Computed values

[Ni(C6H8N3O2)(H2O)3]⁺ dissolved in water, octahedral, triplet, ligand bound by 1 amine N, 1 carboxyl O and 1 ring N, protonated at ring N; ligand, in any protonation state: L-histidinate
functional: B3LYP-D4/C-PCM with 12 explicit outer waters
mean nickel–ring nitrogen bond length: 2.063 Å
mean nickel–amine nitrogen bond length: 2.079 Å
average distance from nickel to the coordinated carboxyl oxygen: 2.095 Å
mean Ni–O(water) bond distance: 2.127 Å
number of H-bonds donated by the solute to the outer waters: 7
no. of H-bonds accepted from outer H₂O: 5

aqueous [Ni(C7H3NO4)(H2O)3], octahedral, triplet, ligand bound by 2 carboxyl O and 1 ring N; ligand, in any protonation state: dipicolinate
functional: B3LYP-D4/C-PCM with 12 explicit outer waters
mean nickel–ring nitrogen bond length: 1.994 Å
average distance from nickel to the coordinated carboxyl oxygen: 2.130 Å
mean Ni–O(water) bond distance: 2.093 Å
number of H-bonds donated by the solute to the outer waters: 6
no. of H-bonds accepted from outer H₂O: 5

[Ni(C3H3NS)(H2O)5]²⁺(aq), octahedral, triplet, ligand bound by 1 ring N; ligand, in any protonation state: thiazole
functional: B3LYP-D4/C-PCM with 12 explicit outer waters
mean nickel–ring nitrogen bond length: 2.077 Å
mean Ni–O(water) bond distance: 2.116 Å
number of H-bonds donated by the solute to the outer waters: 10
no. of H-bonds accepted from outer H₂O: 4